[DFT (r2SCAN)] rhombohedral LaScAl₂O₆ (R32): E_form = -3.55 eV per atom
[DFT-PBEsol] orthorhombic HfTiO₄ (hafnium titanate) (Pmmm): longest Hf bond length in the first coordination shell = 2.082 Å
[DFT (LDA)] trigonal Ru₃Co₂ (P3̄m1): magnetic moment per atom = 0.34 μ_B/atom
[SCAN] tetragonal PdNi₂ (I4/mmm), FM state (remark: doubtful: it includes the strain energy of another functional's geometry): E_form = 0.04 eV per atom
[HSE06@PBE] monoclinic GeSiN₂O (Cm), uniaxial strain ε = +2% along [010]: calculated band gap = 4.78 eV
[DFT-PBE] Ni (Fm-3m): magnetic moment per atom = 0.67 μ_B/atom [lab value: saturation moment per atom 0.6 μB (bulk)]
[DFT (LDA)] rhombohedral CuScPCl (R3m) (remark: doubtful): N(E) within ~0.2 eV of EF = 0.922 states/eV per atom
[PET-OMat-S (machine-learned potential)] rhombohedral ZrNbCN (R3m): V/N = 11.9 Å³ per atom
[LAK] In3GaTeSe3 (P3m1), at 2 GPa: calculated band gap = 0.79 eV
[DFT-PBE] orthorhombic TiNiSi (Pnma), +1% (001) biaxial strain: N(E) within ~0.4 eV of EF = 0.580 states/eV per atom, elastic strain energy = 2.368 meV per atom, mean biaxial stress (tension positive) = 3.058 GPa
[DFT-PBE] monoclinic Sn₃GeSi₂N₈ (Pm), uniaxial strain ε = +2% along [001]: longest Ge bond length in the first coordination shell = 1.877 Å, average transverse strain = -0.700 %
[SevenNet-l3i5 (machine-learned potential)] CoRuAl (F-43m): longitudinal sound velocity vl (polycrystalline) = 5.545 km s⁻¹, aggregate shear-wave velocity VS = 1.873 km s⁻¹, Debye temperature from elastic constants = 254.7 K